| Crystal | Symmetry | Case | Theory | Remark | Result |
|---|---|---|---|---|---|
| cubic boron monophosphide | No. 216 | tensile loading in the [111] direction, uniaxial stress state | DFT (r2SCAN) | - | transverse strain ε⊥ orthogonal to [1-10] and the load under an applied tensile strain of 1% -0.1 %; transverse strain ε⊥ orthogonal to [1-10] and the load under an applied tensile strain of 2.5% -0.2 %; transverse strain ε⊥ orthogonal to [1-10] and the load under an applied tensile strain of 5% -0.3 %; transverse strain ε⊥ orthogonal to [1-10] and the load under an applied tensile strain of 7.5% -0.4 %; transverse strain ε⊥ orthogonal to [1-10] and the load under an applied tensile strain of 10% -0.5 %; transverse strain ε⊥ orthogonal to [1-10] and the load under an applied tensile strain of 12.5% -0.5 % |
| wolfram | No. 229 | ordered alloy with Li on 1 of 16 W sites, W15Li cell in Pm-3m, no net charge, uniaxial-stress tension in [100], other stress components zero | DFT (r2SCAN) | - | [010] lateral strain at a longitudinal tensile strain of 15% -4.5 %; [010] lateral strain at a longitudinal tensile strain of 17.5% -5.5 % |
| orthorhombic hafnium disilicide | No. 63 | C49 phase (c < a < b setting), uniaxial tension along [001], lateral stresses relaxed | DFT (r2SCAN) | past the first instability in r2SCAN | transverse strain ε⊥ orthogonal to [100] and the load under an applied tensile strain of 12.5% -3.3 %; transverse strain ε⊥ orthogonal to [100] and the load under an applied tensile strain of 15% -3.7 %; transverse strain ε⊥ orthogonal to [100] and the load under an applied tensile strain of 17.5% -4.0 %; transverse strain ε⊥ orthogonal to [100] and the load under an applied tensile strain of 20% -4.2 %; transverse strain ε⊥ orthogonal to [100] and the load under an applied tensile strain of 22.5% -4.5 %; transverse strain ε⊥ orthogonal to [100] and the load under an applied tensile strain of 25% -4.8 % |
| cubic aluminum monophosphide | No. 216 | tensile loading in the [100] direction, uniaxial stress state | DFT (r2SCAN) | past the first instability in r2SCAN | transverse strain ε⊥ orthogonal to [010] and the load under an applied tensile strain of 32.5% -5.1 %; transverse strain ε⊥ orthogonal to [010] and the load under an applied tensile strain of 35% -5.3 %; transverse strain ε⊥ orthogonal to [010] and the load under an applied tensile strain of 37.5% -6.0 %; transverse strain ε⊥ orthogonal to [010] and the load under an applied tensile strain of 40% -7.0 % |
| cubic gallium(III) antimonide | No. 216 | constant hydrostatic P = 4 GPa, tension ∥ [100], other σij relaxed, σ and ε referenced to the state under P alone | DFT (r2SCAN) | - | [010] lateral strain at a longitudinal tensile strain of 1% -0.3 %; [010] lateral strain at a longitudinal tensile strain of 2.5% -0.8 %; [010] lateral strain at a longitudinal tensile strain of 5% -1.6 %; [010] lateral strain at a longitudinal tensile strain of 7.5% -2.3 %; [010] lateral strain at a longitudinal tensile strain of 10% -2.9 %; [010] lateral strain at a longitudinal tensile strain of 12.5% -3.4 % |
| rhombohedral diantimony tritelluride | No. 166 | tetradymite structure, uniaxial tensile stress along [2-1-10] | r2SCAN+rVV10 | past the first instability in r2SCAN+rVV10 | transverse strain ε⊥ orthogonal to [01-10] and the load under an applied tensile strain of 27.5% -15.1 % |
| cubic CuPd | No. 221 | tensile loading in the [100] direction, uniaxial stress state | DFT (r2SCAN) | - | transverse strain ε⊥ orthogonal to [010] and the load under an applied tensile strain of 1% -0.4 %; transverse strain ε⊥ orthogonal to [010] and the load under an applied tensile strain of 2.5% -1.1 % |
| elemental ruthenium | No. 194 | ordered alloy with Zr on 1 of 16 Ru sites, Ru15Zr (P-6m2), uncharged cell, stretched in the [0001] direction with all other strains free to relax | DFT (r2SCAN) | run without spin, though a magnetic state lies lower at the highest stress | transverse strain ε⊥ orthogonal to [2-1-10] and the load under an applied tensile strain of 11.2% -2.2 %; transverse strain ε⊥ orthogonal to [2-1-10] and the load under an applied tensile strain of 12.5% -2.4 %; transverse strain ε⊥ orthogonal to [2-1-10] and the load under an applied tensile strain of 15% -2.8 % |
| cubic indium monoarsenide | No. 216 | compressive loading in the [110] direction, uniaxial stress state | DFT (r2SCAN) | - | lateral strain ε_lat parallel to [001] at 0.8% axial shortening 0.4 %; lateral strain ε_lat parallel to [001] at 2% axial shortening 1.1 %; lateral strain ε_lat parallel to [001] at 4% axial shortening 2.1 %; lateral strain ε_lat parallel to [001] at 6% axial shortening 3.1 %; lateral strain ε_lat parallel to [001] at 8% axial shortening 4.0 %; lateral strain ε_lat parallel to [001] at 10% axial shortening 5.0 % |
| molybdenum | No. 229 | ordered alloy with Cd on 1 of 16 Mo sites, Mo15Cd cell in Pm-3m, no net charge, uniaxial-stress tension in [100], other stress components zero | DFT (r2SCAN) | - | transverse strain ε⊥ orthogonal to [010] and the load under an applied tensile strain of 1% -0.3 %; transverse strain ε⊥ orthogonal to [010] and the load under an applied tensile strain of 2.5% -0.7 %; transverse strain ε⊥ orthogonal to [010] and the load under an applied tensile strain of 5% -1.4 %; transverse strain ε⊥ orthogonal to [010] and the load under an applied tensile strain of 7.5% -2.1 %; transverse strain ε⊥ orthogonal to [010] and the load under an applied tensile strain of 10% -2.9 %; transverse strain ε⊥ orthogonal to [010] and the load under an applied tensile strain of 11.2% -3.3 % |
| Y2O3 | Ia-3 | bixbyite-type structure, in tension along [100], other stresses relaxed | DFT (r2SCAN) | past the first instability in r2SCAN | [010] lateral strain at a longitudinal tensile strain of 24.4% -12.4 %; [010] lateral strain at a longitudinal tensile strain of 25% -13.9 % |
| cubic niobium(III) nitride | No. 225 | constant hydrostatic P = 8 GPa, tension ∥ [111], other σij relaxed, σ and ε referenced to the state under P alone | DFT (r2SCAN) | in r2SCAN the structure is unstable, or nearly so, even before it's strained | transverse strain ε⊥ orthogonal to [1-10] and the load under an applied tensile strain of 25% -7.5 %; transverse strain ε⊥ orthogonal to [1-10] and the load under an applied tensile strain of 27.5% -7.8 %; transverse strain ε⊥ orthogonal to [1-10] and the load under an applied tensile strain of 30% -8.2 %; transverse strain ε⊥ orthogonal to [1-10] and the load under an applied tensile strain of 32.5% -8.5 %; transverse strain ε⊥ orthogonal to [1-10] and the load under an applied tensile strain of 35% -8.7 %; transverse strain ε⊥ orthogonal to [1-10] and the load under an applied tensile strain of 37.5% -8.8 % |
| CdSe | F-43m | in tension along [100], other stresses relaxed | DFT (r2SCAN) | past the first instability in r2SCAN | [010] lateral strain at a longitudinal tensile strain of 27.5% -9.1 %; [010] lateral strain at a longitudinal tensile strain of 30% -9.6 %; [010] lateral strain at a longitudinal tensile strain of 32.5% -10.1 %; [010] lateral strain at a longitudinal tensile strain of 35% -10.6 %; [010] lateral strain at a longitudinal tensile strain of 37.5% -10.9 %; [010] lateral strain at a longitudinal tensile strain of 40% -11.3 % |
| hexagonal zinc monoxide | No. 186 | wurtzite-type, uniaxial tension along [0001] superimposed on a constant 4 GPa hydrostatic pressure, other stresses relaxed, stress and strain excluding the hydrostatic preload | DFT (r2SCAN) | - | [2-1-10] lateral strain at a longitudinal tensile strain of 1% -0.4 %; [2-1-10] lateral strain at a longitudinal tensile strain of 2.5% -0.9 %; [2-1-10] lateral strain at a longitudinal tensile strain of 5% -1.8 %; [2-1-10] lateral strain at a longitudinal tensile strain of 7.5% -2.6 %; [2-1-10] lateral strain at a longitudinal tensile strain of 10% -3.3 %; [2-1-10] lateral strain at a longitudinal tensile strain of 12.5% -4.0 % |
| HfN | Fm-3m | in tension along [111], other stresses relaxed | DFT (r2SCAN) | past the first instability in r2SCAN | [1-10] lateral strain at a longitudinal tensile strain of 35% -4.1 %; [1-10] lateral strain at a longitudinal tensile strain of 37.5% -4.0 %; [1-10] lateral strain at a longitudinal tensile strain of 40% -3.9 %; [1-10] lateral strain at a longitudinal tensile strain of 42.5% -4.0 %; [1-10] lateral strain at a longitudinal tensile strain of 45% -4.0 %; [1-10] lateral strain at a longitudinal tensile strain of 47.5% -4.1 % |
| cubic equiatomic cobalt-iron | No. 221 | tensile loading in the [110] direction, uniaxial stress state | DFT-PBEsol | - | [001] lateral strain at a longitudinal tensile strain of 1% -0.6 %; [001] lateral strain at a longitudinal tensile strain of 2.5% -1.5 %; [001] lateral strain at a longitudinal tensile strain of 5% -2.8 %; [001] lateral strain at a longitudinal tensile strain of 7.5% -3.9 %; [001] lateral strain at a longitudinal tensile strain of 10% -4.8 %; [001] lateral strain at a longitudinal tensile strain of 12.5% -5.5 % |